{"compound": "Ag solute at the Σ5(210)[001] STGB in fcc Ir", "system": "Ir-site substitution, d = 1.9 Å from the GB plane, GB area per solute 0.83 nm²", "method": "r²SCAN", "remark": "this method missed its lab check", "dopant or impurity segregation energy, bulk Ir substitutional site as zero (negative if trapped) [eV]": -0.53}